(11-20) trigonal In3PAsSb surface (P3m1), 4.4 Å thick film
functional: PBE+D3
ionization energy: 4.98 eV

AlSc4N5 (R-3m), neutral Al vacancy, 40-atom cell
functional: DFT-r2SCAN
mean outward shift of the defect site's first shell of neighbours: 0.118 Å
largest shift of a host atom: 0.123 Å